Calculated properties

Formula & System & Functional & Remark & (+2/0) charge transition level above the VBM of In0.5Ga0.5As [eV] \\
\hline
Ga replacing As near the interface between an Al2O3 overlayer and cation-terminated In0.5Ga0.5As(001) & at a depth of 0.7 Å in In0.5Ga0.5As from interface 2 with Al2O3, bottom In0.5Ga0.5As(001) face with cation termination, site with bonds to 2 Ga and 2 In & TASK & one site in one model; includes a wider rearrangement of the stack; the defect moves or rebonds away from this site; not converged with the cell's size; the same calculation in HSE06 missed its lab check & 0.27 \\